{"compound": "monoclinic NaOH", "method": "MS2", "remark": "doubtful: it includes the strain energy of another functional's geometry", "ΔE_f [eV/atom]": -1.35, "experiment": "NaOH (α, Cmcm): formation enthalpy -426.6 kJ/mol, or -1.474 eV/atom (298 K)"}
{"compound": "CuCo₂", "space_group": "I4/mmm", "method": "GGA-PBE", "ΔE_f [eV/atom]": 0.11}
{"compound": "BiNaSe₂", "space_group": "Fd3̄m", "method": "GGA-PBE", "ΔE_f [eV/atom]": -0.74}
{"compound": "ordered Hf₀.₅Zr₀.₅Al₃", "space_group": "Cmcm", "method": "MACE-MPA-0 (machine-learned potential)", "ΔE_f [eV/atom]": -0.43}
{"compound": "CdMg3SeS3", "space_group": "Pmm2", "method": "GGA-PBEsol", "ΔE_f [eV/atom]": -1.18}
{"compound": "SnZn₂SiN₄", "space_group": "Pc", "method": "PET-OMat-S+D3(BJ) (machine-learned potential)", "ΔE_f [eV/atom]": -0.51}
{"compound": "GaNaTe₂", "space_group": "I4/mcm", "method": "GGA-PBEsol", "ΔE_f [eV/atom]": -0.57}
{"compound": "Mg₂Cd₂S₃Te", "space_group": "Pm", "method": "AM05", "remark": "doubtful: it includes the strain energy of another functional's geometry", "ΔE_f [eV/atom]": -0.82}
{"compound": "Sb₂TeS₂", "system": "2D sheet", "method": "LDA", "ΔE_f [eV/atom]": -0.14}
{"compound": "Sn₂Ge₂S₅Se₃", "space_group": "Cm", "method": "GGA-PBEsol", "ΔE_f [eV/atom]": -0.29}
{"compound": "ZrHfSr₂O₆", "space_group": "I4/m", "method": "GGA-PBE", "ΔE_f [eV/atom]": -3.30}
{"compound": "LaRhSn", "space_group": "P-62m", "method": "MACE-MPA-0 (machine-learned potential)", "ΔE_f [eV/atom]": -0.92}
{"compound": "SnCs₄GeI₁₂", "space_group": "R3̄m", "method": "r2SCAN+D3(BJ)-ATM", "ΔE_f [eV/atom]": -1.25}
{"compound": "Zn₃Hg₂TeS₂Se₂", "space_group": "Pm", "method": "GGA-PBEsol", "remark": "doubtful: it includes the strain energy of another functional's geometry", "ΔE_f [eV/atom]": -0.42}
{"compound": "W₂Si₃C₅", "space_group": "P3m1", "method": "PET-MAD-S 1.6 (machine-learned potential)", "ΔE_f [eV/atom]": 0.13}
{"compound": "CaB₂C₂", "space_group": "I4/mcm", "method": "GGA-PBEsol", "ΔE_f [eV/atom]": -0.35}
{"compound": "WSTe", "space_group": "Pm", "method": "PBE+D3(BJ)", "ΔE_f [eV/atom]": -0.37}
{"compound": "BAl₂As₂Sb", "space_group": "Imm2", "method": "GGA-PBEsol", "ΔE_f [eV/atom]": -0.10}
{"compound": "WTaS₄", "space_group": "C2/m", "system": "2D sheet, 1 layer thick", "method": "GGA-PBE", "remark": "doubtful: it includes the strain energy of another functional's geometry", "ΔE_f [eV/atom]": -1.00}
{"compound": "PdPtSi₂", "space_group": "Pmn2₁", "method": "r²SCAN", "remark": "doubtful: it includes the strain energy of another functional's geometry", "ΔE_f [eV/atom]": -0.61}
{"compound": "ordered Zr₀.₅Ti₀.₅O₂", "space_group": "P2₁", "method": "GGA-PBEsol", "ΔE_f [eV/atom]": -3.32, "experiment": "ZrTiO4 (Pbcn): formation enthalpy -2024.1 kJ/mol (298 K)"}
{"compound": "ZnCdMg₂O₄", "space_group": "Amm2", "method": "r²SCAN", "ΔE_f [eV/atom]": -2.08}
{"compound": "inverse perovskite AuK₃O", "method": "GGA-PBE", "ΔE_f [eV/atom]": -0.74}
{"compound": "2H-SnS₂", "system": "2D sheet, 1 layer thick", "method": "r2SCAN+D3(BJ)", "remark": "doubtful: it includes the strain energy of another functional's geometry", "ΔE_f [eV/atom]": -0.54}
{"compound": "Sn₄Ni₃Au", "space_group": "P2/m", "method": "r²SCAN", "remark": "doubtful: it includes the strain energy of another functional's geometry", "ΔE_f [eV/atom]": -0.21}
{"compound": "Al₂SbBi", "space_group": "I4̄2d", "method": "PBEsol+D3(BJ)", "remark": "doubtful: it includes the strain energy of another functional's geometry", "ΔE_f [eV/atom]": 0.10}
{"compound": "ordered Ge₀.₅Si₂.₅N₄", "space_group": "Pm", "method": "MACE-MPA-0 (machine-learned potential)", "ΔE_f [eV/atom]": -0.98}
{"compound": "ordered W₀.₅Mo₀.₅", "space_group": "Cmmm", "method": "GGA-PBEsol", "ΔE_f [eV/atom]": 0.00}
{"compound": "Sn₂WNbS₈", "space_group": "Cm", "system": "2D sheet, 1 layer thick", "method": "PBE+D3(BJ)", "ΔE_f [eV/atom]": -0.44}
{"compound": "Co2NiCu", "space_group": "Pmm2", "method": "SevenNet-0 (machine-learned potential)", "ΔE_f [eV/atom]": 0.08}
{"compound": "InGaSe3", "space_group": "R3m", "method": "MACE-MPA-0 (machine-learned potential)", "remark": "doubtful: it includes the strain energy of another functional's geometry", "ΔE_f [eV/atom]": -0.52}
{"compound": "AlGa₃In₂As₅P", "space_group": "P1", "method": "PBE+D3", "remark": "doubtful: it includes the strain energy of another functional's geometry", "ΔE_f [eV/atom]": -0.34}